First-principles data

Calculations on Sc$_2$BeSe$_4$ [Pnma] with HSE06 yield a calculated VBM–CBM gap of 2.2 eV.